Computed values

| Formula | Symmetry | System | Method | Remark | Result |
|---|---|---|---|---|---|
| Pca2₁ ZrO2 with 6.25% Lu on cation sites, compensated by vacancies on 1.56% of O sites | - | (001) film at -2% biaxial strain, one quasi-random Zr30Lu2O63 cell, uniform polarization reversal with oxygen crossing the cation planes, through Pbcm | LDA | the same calculation in r2SCAN+rVV10 missed its lab check; real films switch at far lower fields | ideal coercive field from the steepest point of the switching energy profile, forward 18.5 MV/cm; homogeneous-switching coercive field from the path's steepest slope, backward 17.4 MV/cm |
| non-crystalline In–Ga–Zn oxide with [In]:[Ga]:[Zn] = 5:1:6 | - | O atom (bonded to 4 In; 3.55 Å from the defect) at interstitial H (charge +1; as a hydroxyl; nearest metals Ga at 2.4 Å, In at 2.6 Å, Zn at 2.9 Å, In at 3.1 Å and In at 3.2 Å) | LAK on r2SCAN geometries | such values missed their lab check; a learned potential made the glass | ¹⁷O quadrupole coupling C_Q (eQV_zz/h) 3.00 MHz |
| single-layer AlInSeTe2 with the α-In2Se3 structure, layer sequence Te–Al–Se–In–Te from the bottom | - | the polar form is the one with its fourfold metal below, in a form with sixfold metals and the middle anion centred (AbCaB), on its own relaxed lattice | LDA | not checked against measurements; the gap closes away from the polar form, so it's sensitive to the k-mesh | total energy minus that of the polar structure 250.59 meV per 5-atom cell |
| gaseous Hguan | - | name: N,N'-diisopropyl-N'',N''-dimethylguanidine | G0W0@ωB97X-D3(BJ)//ωB97X-D3(BJ) | - | negative of the energy of occupied level 13 relative to vacuum, counted from the highest, degenerate levels grouped 14.3 eV; negative of the energy of occupied level 14 relative to vacuum, counted from the highest, degenerate levels grouped 15.0 eV; negative of the energy of occupied level 15 relative to vacuum, counted from the highest, degenerate levels grouped 15.5 eV; negative of the energy of occupied level 16 relative to vacuum, counted from the highest, degenerate levels grouped 15.9 eV; negative of the energy of occupied level 17 relative to vacuum, counted from the highest, degenerate levels grouped 16.7 eV; negative of the energy of occupied level 18 relative to vacuum, counted from the highest, degenerate levels grouped 18.2 eV |
| bond-breaking step MoOCl4* → MoOCl3* + chlorine adatom on molybdenum (321) with a preadsorbed CO density of 7.2 nm⁻² | - | 1.11 nm² cell | harmonic transition-state theory on rev-vdW-DF2 | this method missed its lab check on clean surfaces' barriers; the layer rearranges into a higher form than its reference, and a lower one may exist; any barrier to entering the layer is left out; may be too fast, as any rise to the separated fragments isn't counted | log10(s_r) at 300 °C, with s_r the reactive sticking coefficient without blocking by the layer 0.0 |
| Si(111) capped by a monolayer of Cl, one on each topmost Si | - | etch step (*Si)3SiCl + Cl(g) → (*Si)2SiCl2 + *Si• (Cl• breaking the Si-Si back bond), 1.15 nm² cell | RPBE//r2SCAN+rVV10 | r2SCAN+rVV10 missed its lab check on barriers; its electronic state is in doubt; semilocal DFT tends to lower or remove radicals' barriers; the etchant has already bound at the start; the saddle may be that of another motion | activation barrier relative to the adsorbed state 0.53 eV |
| Ta2Si (ditantalum silicide) | I4/mcm, tetragonal | unsupported 0.29-nm-thick nanosheet with (110) faces, made, 3 atomic layers, both faces Ta-terminated and cut 0.75 Å above the next Si layer | r2SCAN | this method missed its lab check on elements' work functions; the relaxation wasn't fully converged; magnetic here, unlike the bulk, perhaps spuriously | Φ 3.94 eV |
| formation of SiCl3* and H* from SiHCl3* on the Co/Si-terminated CoSi(100) slab with CH2CHCH2 preadsorbed at a surface density of 3.4 nm⁻² | - | 1.17 nm² cell | harmonic transition-state theory on RPBE//rev-vdW-DF2 | the layer rearranges into a higher form than its reference, and a lower one may exist; may be too fast, as any rise to the separated fragments isn't counted | log10(s_r) at 300 °C, with s_r the reactive sticking coefficient without blocking by the layer -14.7 |
| N2H4* → NH2NH* + H* on Ru(0001) with 1.9 chd per nm² | - | 1.59 nm² cell, chd: 1,3-cyclohexadiene | rev-vdW-DF2 | this method missed its lab check on clean surfaces' barriers | activation barrier relative to the adsorbed reactant 0.75 eV; transition-state energy relative to the separately adsorbed products 1.60 eV |
| hydroxylated α-Al2O3(0001), with 15.3 bridging OH per nm² | - | O atom (in C4H10O2Sb; bonded to C and Sb; accepting an H bond from O; one of 2 alike) of the adsorbed product of the step O-H* + Sb(OEt)3 → O-Sb(OEt)2* + EtOH, coverage 0.73 per nm² | r2SCAN ΔSCF on r2SCAN+rVV10 geometries | not checked against measurements; the product may have lower forms | initial-state part of the O 1s shift (relative to O bonded to C and Sb in gaseous Sb(OEt)3) -0.72 eV |
| Ni (nickel) | Fm-3m, cubic | substitutional Nb (Ni site) at the 1/2⟨110⟩ dislocation of edge character, Burgers vector 1/2⟨110⟩, line along ⟨112⟩, glide plane (111), one defect per 8.7 Å of line | RPBE | - | distance between Nb and its closest neighboring atom in the bulk 2.55 Å; Löwdin charge of Nb in the bulk -0.12 e; m_Hirshfeld(Nb) in the bulk 0.21 Bohr magnetons |
| polar orthorhombic (Pca21) Hf0.75Zr0.25O2 with Y on 12.5% of the cation sites and compensating vacancies on 3.12% of the O sites | - | stress-free, one quasi-random Hf21Zr7Y4O62 cell | r2SCAN | - | one third of the trace of the static dielectric tensor at fixed strain 23.3; static dielectric constant for E ∥ a (long axis), clamped cell 20.0; b-axis static k value at fixed strain 23.7; static dielectric tensor component ε_33 at fixed strain, with 3 along the polar axis c 26.1 |
| single F-for-O substitution in a low-density model of amorphous InGaZnO4 at 5.53 g/cm³ | - | at an O site originally bonded to Ga at 1.81 Å, Zn at 1.92 Å, In at 2.13 Å | HISS | a learned potential made the glass; not checked against measurements; one site in one model | Fermi level, counted upwards from the conduction band minimum, at which the ion takes two electrons and parts into a neutral O vacancy and a distant ion (charge +1) -0.05 eV |
| formation of Ni(NH2)2Cl2 from NiCl2 and N2H4 by gas-phase oxidative addition | - | - | ωB97M-V//ωB97X-D3(BJ) (ωB97X-V for some structures) | this method missed its lab check on activation energies; spin-contaminated; part of the path wasn't followed, so the barrier may be higher | relative enthalpy ΔH of the singlet TS at 298 K (separated reactants as zero) 148.8 kJ/mol |
| MgO (magnesium oxide) | - | C_i center, charge +4 | HSE06 | - | shortest C–O distance around C (×4) 1.40 Å; k_stretch(C–O) for the 4 nearest O atoms 13.0 eV/Å²; shortest C–Mg distance around C (×4) 2.19 Å; k_stretch(C–Mg) for the 4 nearest Mg atoms 7.9 eV/Å² |
| surface step SiH4* + Cl* → SiH3* + HCl* on the Si-terminated NiSi2(111) surface carrying 9.5 preadsorbed Cl per nm² | - | 1.15 nm² cell | RPBE//rev-vdW-DF2 | not checked against measurements; the surface itself rearranges; the layer rearranges into a higher form than its reference, and a lower one may exist | reaction energy for separately adsorbed reactants and products 0.81 eV |
| CH3NCH2 adsorbate on Si-terminated Mo3Si(110) bearing 11.8 O atoms nm⁻² | - | 1.35 nm² cell | rev-vdW-DF2 | the surface itself rearranges; the layer rearranges into a higher form than its reference, and a lower one may exist; the layer has a lower arrangement that the search missed | closest C(ads)–Si(surf) contact 1.90 Å; closest N(ads)–Si(surf) contact 1.78 Å; closest N(ads)–Mo(surf) contact 2.53 Å; longest carbon-hydrogen bond length in the adsorbate 1.10 Å; longest carbon-nitrogen bond length in the adsorbate 1.49 Å |
| silicon-rich hydrogenated amorphous silicon nitride (SiN:H) with 13% H (modelled as Si52N56H16) | - | reaction Si-Si + H2 → Si-H + H-Si of one molecule with one Si-Si bond, at one 2.37 Å bond picked as typical, with the attacked Si bonded to 2 N and 2 Si, and the leaving Si to 1 H, 2 N and 1 Si at angles of 100°, 114° and 119° to the bond | transition-state theory on r2SCAN+rVV10 | not checked against measurements; the glass is a bond-switching model; other bonds change too; may be several orders of magnitude too high; the highest of 2 saddles; a higher saddle may lie on the way; no tunnelling or back reaction | log10 of the rate constant in s⁻¹ from the pre-reaction complex at 25 °C -36.9; base-10 logarithm of the per-bond reaction rate in s⁻¹ under equilibrium with the gas phase (p = 1 bar, T = 25 °C) -40.2 |
| β-Si3N4(0001) (NH2: 6.0/nm², NH: 6.0/nm²) | - | reaction Ta-N-H* + Si2Cl6 → Ta-N-Si(SiCl3)Cl2* + HCl (next cycle's ligand exchange; following N-H* + TaCl5 → N-TaCl4* + HCl and then N-TaCl4* + NH3 → N-TaCl3(NH2)* + HCl and then N-TaCl3(NH2)* + NH3 → N-TaCl2(NH2)2* + HCl and then N-TaCl2(NH2)2* + NH3 → N-TaCl(NH2)3* + HCl and then N-TaCl(NH2)3* + NH3 → N-Ta(NH2)4* + HCl; the grafted Ta is bonded to one NH of the surface; SiCl3 = trichlorosilyl), 1.50 nm² cell | rev-vdW-DF2//r2SCAN+rVV10 | not checked against measurements; other bonds change too | E(separated products) − E(separated reactants) -0.35 eV; ΔE_rxn from separated reactants to products still adsorbed on the surface -1.38 eV; desorption energy of the gas-phase product 1.02 eV |
| amorphous GaZnO_x (Ga/Zn = 1/1) | - | O atom (bonded to 2 Ga and 2 Zn; to 2 Ga and 1 Zn without the defect; 3.11 Å from the defect) at interstitial H (charge +1; as a hydroxyl; nearest metals Zn at 2.2 Å, Zn at 2.5 Å, Ga at 2.7 Å, Zn at 2.7 Å and Ga at 2.8 Å) | HSE06 on r2SCAN geometries | such values missed their lab check; a learned potential made the glass; includes a lasting rearrangement of the glass | ¹⁷O quadrupole coupling C_Q (eQV_zz/h) 4.27 MHz |
| diffusion of the substitutional Ti–Rh-vacancy pair along the Σ3 (111)[1-10] STGB of CsCl-type RhAl | - | - | r2SCAN | not checked against measurements; a path might leave an antisite behind; not relaxed in its magnetic state | diffusion barrier along [1-10] 2.39 eV; diffusion barrier along [11-2] 2.39 eV; lowest-direction migration energy relative to bulk -1.42 eV; migration barrier in the easiest direction minus the bulk's, plus the segregation energy -3.17 eV |
| β-PbF2 (111) surface | - | top Pb atom (originally bonded to 7 F) carrying 2 CH3 (the surface has 2 F fewer), 1.35 nm² cell | r2SCAN+rVV10 | - | net Bader charge on the Pb atom 0.88 e; sum of the Bader charges of the ligands -0.86 e; outward shift of the Pb atom 2.74 Å; minimum Pb-surface bond length 2.34 Å; N_b(Pb–surface), remaining 1 |
| monoclinic ZrO2 | P21/c | F on O's site next to Y on Zr's site, charge -1, spin 1/2, on the O site with 3 Zr at a mean 2.09 Å, about C1 symmetry, nucleus: Zr with 7 O at 2.05 to 2.29 Å, 5.71 Å from the atom with the most spin | DD-PBE0 on HSE06 geometries | hardly checked against measurements for such a metal; the orbital term is left out, and may be large; the isotropic part lacks core polarization | anisotropic component (A∥ − A_iso)/2 of the ⁹¹Zr hyperfine tensor 0.47 MHz |
| RuTi | Pm-3m | Os on Ti's site, rich limits set by the pure elements or spontaneous vacancies, ignoring other compounds | r2SCAN | not checked against measurements; may not be converged with the cell's size | Os impurity formation energy in the Ru-rich limit, referenced to bulk Os 1.40 eV; Os impurity formation energy in the Ti-rich limit, referenced to bulk Os 3.10 eV |